DFT results

- monoclinic ZrO2 (P21/c), interstitial N, charge 0, spin 1/2, about C1 symmetry, nucleus: Zr with 7 O at 2.08 to 2.32 Å and 1 N at 2.22 Å, 2.22 Å from the atom with the most spin: PBEsol on HSE06 geometries (remark: this charge is never the stable one; the isotropic part lacks core polarization) ⁹¹Zr anisotropic hyperfine coupling constant b (A∥ = a + 2b) -0.15 MHz